Simulation summary

crystal; symmetry; case; method; remark; result
Al2 Ga1 In1 O6; C2/c; -; LDA; doubtful: it includes the strain energy of another functional's geometry; heat of formation -2.6 eV/atom
Al2 Gd1 Si2; P-3m1; (11-20) face, 8.3-Å-thick slab; r²SCAN; -; vacuum work function 4.1 eV
Ge8 Mo1 Ti3; Pm; -; rVV10; doubtful: it includes the strain energy of another functional's geometry; mixing enthalpy with respect to Pnma TiGe2 and Pnma MoGe2 47.60 meV per atom
Al1 Ga3 P4; P3m1; substitutional In impurity at the Al site (In_Al) (site 1 of 2), 1 in every 6 substituted; B1WC; -; "theoretical largest gap near EF 2.281 eV; theoretical ε(lowest unoccupied) − ε(highest occupied) 2.281 eV"
Cd1 Se2 Sn1; P-1; neutral vacancy on the Sn sublattice (V_Sn) (site 2 of 2), 24-atom cell, μi = μi(pure element); r²SCAN; -; formation enthalpy 0.5 eV
Al1 O4 P1; Cmcm; substitutional As impurity at the P site (As_P), 1 in every 8 substituted; PET-OMat-S (machine-learned potential); -; substitution energy 4.1 eV
La8Sn5Te; I-4; neutral Sn-on-La antisite (site 1 of 2), 28-atom cell, from the pure elements; PBEsol; -; formation enthalpy 1.1 eV
Bi2SiO5; Cmc21; Ti substituting for Bi, 1 in 8; r²SCAN; -; "total spin moment per cell 1 Bohr magnetons; highest spin moment of any atom 0.741 Bohr magnetons"
Al1 Ga4 Sb5; F222; substitutional Si impurity at the Sb site (Si_Sb) (site 3 of 3), 1 in every 15 substituted; PET-OMAD-S (machine-learned potential); -; substitution energy 0.4 eV
Hf4Ti3N7; R3m; C substituting for N (site 5 of 7), 4.76% C; r²SCAN; -; "lattice parameter a 3.136 Å; lattice parameter c 53.21 Å; average nearest-neighbor distance at the 6-coordinate dopant site 2.225 Å; atomic volume change ΔΩ/Ω0 0.451 %"
Ag3 Pd4; I4/mmm; (001) face, 14.0-Å-thick slab; HSE06; -; theoretical energy gap 0.0 eV
K4PtP2; R-3m; Ba substituting for K (6-fold site), 1 in 16; r²SCAN; doubtful: a missing or small moment may come from starting with too little spin, or none; average DOS within approximately ±0.4 eV of the Fermi level 0.655 states/eV per atom
Pt1 S6 Sn1 V1; Cm; neutral vanadium self-interstitial, 27-atom host supercell; rVV10; -; "average DOS within approximately ±0.4 eV of the Fermi level 0.381 states/eV per atom; electron spin polarization in an energy window around EF 67.12 %; total spin moment per cell 7.999 Bohr magnetons; highest spin moment of any atom 1.742 Bohr magnetons"
Nb1 Ni3; P63/mmc; -; PBEsol; -; elastic-constant Debye temperature TD 481.3 K
Ag2 Co2 Cu3; Cm; substitutional Pd impurity at the Ag site (Pd_Ag) (next to 4 Ag, 5 Co and 3 Cu), 1 in every 10 substituted; HSE12s; -; average DOS within approximately ±0.4 eV of the Fermi level 0.225 states/eV per atom
Cs1 Fe2 P2; I4/mmm; -; PBEsol+SOC; -; average DOS within approximately ±0.4 eV of the Fermi level 0.890 states/eV per atom
As2 Ni4 Sb1 Sr1; P4/mmm; neutral Sr self-interstitial (Sr_i), 32-atom cell, μi = μi(pure element); HSE06; doubtful: it includes the strain energy of another functional's geometry; formation enthalpy 2.2 eV
O2 Si1; I-42d; substitutional Sb impurity at the Si site (Sb_Si), 1 in every 16 substituted; MS-B86bl; -; "total spin moment per cell 1 Bohr magnetons; highest spin moment of any atom 0.220 Bohr magnetons"
Cu4 La4 O4 S1 Se3; P4mm; neutral vacancy on the Cu sublattice (V_Cu), 32-atom cell, μi = μi(pure element); r2SCAN+D3(BJ)-ATM; -; formation enthalpy 0.2 eV
Mg1 O2 Zn1; P-421m; neutral Mg-on-Zn antisite defect (Mg_Zn) (site 1 of 2), 32-atom cell, μi = μi(pure element); MACE-MPA-0 (machine-learned potential); -; formation enthalpy -2.3 eV
YTa2N4; Cmcm; neutral Y vacancy, 42-atom cell; r²SCAN; -; average DOS within approximately ±0.4 eV of the Fermi level 0.082 states/eV per atom
Sc2NbSi2; P4/mbm; Hf substituting for Sc, 1 in 12; PET-OMat-S (machine-learned potential); -; substitution energy -0.4 eV
B2 O6 U1; -; 2D sheet; r²SCAN; -; electron affinity 5.4 eV
CdHg2Te3; Pmm2; neutral Cd vacancy, 24-atom cell, from the pure elements; r2SCAN+SOC; doubtful: it includes the strain energy of another functional's geometry; formation enthalpy 2.3 eV